Within r2SCAN+rVV10, trigonal Mg$_{2}$Hg$_{2}$Se$_{3}$Te (space group P3m1, #156) is found to have a mean electron mass of 0.06 electron masses.
Sc2VPO8 (space group I-4m2) was studied in DFT-PBEsol, where its mean electron mass equals 1.55 electron masses.
trigonal SnB$_{2}$O$_{3}$Br$_{2}$ (space group P31m, #157) was studied in DFT-r2SCAN, where its mean electron mass equals 1.49 electron masses.
Within DFT-PBEsol, triclinic Fe$_{2}$AsPTe$_{2}$ (space group P$\bar{1}$, #2) is found to have a mean electron mass of 0.98 electron masses.
Within DFT-PBEsol, InGa2Al2As5 (space group I-4m2) is found to have a mean electron mass of 0.05 electron masses.
Within AM05, trigonal Sr$_{2}$SH$_{2}$ (space group P$\bar{3}$m1, #164) is found to have a mean electron mass of 0.60 electron masses.
trigonal BaSr$_{2}$Al$_{2}$MoO$_{9}$ (space group P$\bar{3}$m1, #164) was studied in DFT-r2SCAN, where its mean electron mass equals 1.13 electron masses.
Within r2SCAN+D3(BJ)-ATM, Mg2CdZnSe2S2 (space group Cm) is found to have a mean electron mass of 0.20 electron masses.
Within DFT-HSE06, NaScSSe (space group P3m1) (remark: doubtful) is found to have a mean electron mass of 1.13 electron masses.
Within DFT (LDA), rhombohedral SrPbCl$_{4}$ (space group R$\bar{3}$m, #166) ((1+1) SL) is found to have a mean electron mass of 0.71 electron masses.
tetragonal ordered AlAs$_{0.8}$Sb$_{0.2}$ (space group I$\bar{4}$m2, #119) was studied in DFT-r2SCAN, where its mean electron mass equals 0.35 electron masses.
rhombohedral HgCd$_{6}$SeTe$_{6}$ (space group R3m, #160) was studied in DFT-r2SCAN, where its mean electron mass equals 0.06 electron masses.
InGaAlVAs4 (space group Pm) was studied in LMBJ, where its mean electron mass equals 0.74 electron masses.
Within DFT-PBEsol, tetragonal SrMgSF$_{2}$ (space group P4mm, #99) is found to have a mean electron mass of 0.40 electron masses.
Within DFT-r2SCAN, monoclinic CaBi$_{2}$S$_{4}$ (space group C2/m, #12) is found to have a mean electron mass of 0.34 electron masses.
Within AM05, monoclinic BaNa$_{2}$HfSe$_{3}$S (space group Cm, #8) is found to have a mean electron mass of 0.98 electron masses.
orthorhombic ScGaAl$_{3}$N$_{5}$ (space group Imm2, #44) was studied in TASK, where its mean electron mass equals 0.55 electron masses.
monoclinic K$_{2}$LaYO$_{4}$ (space group P2/m, #10) was studied in DFT-r2SCAN (remark: doubtful), where its mean electron mass equals 0.75 electron masses.
triclinic Cu$_{2}$InScSe$_{3}$S (space group P1, #1) was studied in DFT-r2SCAN, where its mean electron mass equals 0.31 electron masses.
TlIn3Br4 (space group Cmmm) was studied in DFT-r2SCAN (remark: doubtful), where its mean electron mass equals 0.29 electron masses.
orthorhombic RbCsGaF$_{5}$ (space group Pmmm, #47) was studied in PBEsol+D3, where its mean electron mass equals 0.58 electron masses.
tetragonal CaZnMo$_{2}$O$_{8}$ (space group I$\bar{4}$, #82) was studied in DFT-r2SCAN, where its mean electron mass equals 1.37 electron masses.
Within DFT (LDA), hexagonal Ca$_{3}$BBiO$_{3}$ (space group P6$_{3}$/mmc, #194) is found to have a mean electron mass of 0.68 electron masses.
Cu2InAlSe2S2 (space group P1) was studied in DFT (LDA), where its mean electron mass equals 0.10 electron masses.